Formula  Symmetry  Theory  Result
GaInTl<sub>2</sub>Te<sub>4</sub>  I-42m  r2SCAN+rVV10  frequency of the lowest-lying optical mode 23 1/cm; maximum zone-center phonon frequency with LO-TO splitting 211 1/cm
GaZn<sub>3</sub>Lu  I4mm  DFT (r2SCAN)  frequency of the lowest-lying optical mode 78 1/cm; highest zone-centre vibrational wavenumber excluding the longitudinal-optical (LO) shift 265 1/cm; lutetium vibration frequency with the remaining atoms frozen 76 1/cm
cubic calcium zirconium hexafluoride  -  r2SCAN+rVV10  frequency of the lowest-lying optical mode -22 1/cm; maximum zone-center phonon frequency with LO-TO splitting 635 1/cm
K<sub>2</sub>Se<sub>3</sub> (dipotassium triselenide)  Cmc2<sub>1</sub>  r2SCAN+rVV10  frequency of the lowest-lying optical mode 53 1/cm; maximum zone-center phonon frequency with LO-TO splitting 252 1/cm; total bandwidth of hyperbolic dispersion 79 1/cm
Zn<sub>3</sub>Rh<sub>2</sub>Y  Pma2  DFT (r2SCAN)  frequency of the lowest-lying optical mode 29 1/cm; highest zone-centre vibrational wavenumber excluding the longitudinal-optical (LO) shift 280 1/cm; ν(Y) for oscillation in unison with its own images 106 1/cm
SnTl<sub>2</sub>S<sub>3</sub>  C2/m  r2SCAN+rVV10  frequency of the lowest-lying optical mode 9 1/cm; maximum zone-center phonon frequency with LO-TO splitting 380 1/cm; ν(Tl) for oscillation in unison with its own images 46 1/cm
ZrCuKS<sub>3</sub>  Cmcm  r2SCAN+rVV10  frequency of the lowest-lying optical mode 66 1/cm; maximum zone-center phonon frequency with LO-TO splitting 344 1/cm
TlLi<sub>2</sub>NaCl<sub>6</sub>  C2/m  r2SCAN+rVV10  frequency of the lowest-lying optical mode 73 1/cm; maximum zone-center phonon frequency with LO-TO splitting 370 1/cm; total bandwidth of hyperbolic dispersion 218 1/cm; lowest IR-active phonon frequency 92 1/cm
Pb<sub>2</sub>SrI<sub>6</sub>  P-31m  r2SCAN+rVV10  frequency of the lowest-lying optical mode 21 1/cm; maximum phonon frequency ω<sub>max</sub> 141 1/cm
ZnWO4  P2/c  r2SCAN+rVV10  frequency of the lowest-lying optical mode 91 1/cm; maximum zone-center phonon frequency with LO-TO splitting 906 1/cm; total bandwidth of hyperbolic dispersion 616 1/cm
Sr<sub>2</sub>KNF<sub>2</sub>  P-3m1  r2SCAN+rVV10  frequency of the lowest-lying optical mode 77 1/cm; maximum zone-center phonon frequency with LO-TO splitting 489 1/cm; total bandwidth of hyperbolic dispersion 268 1/cm
SnKO<sub>2</sub>F  P4/mmm  DFT (r2SCAN)  frequency of the lowest-lying optical mode 102 1/cm; width of the negative-permittivity region between 30 and 330 cm⁻¹ 87 1/cm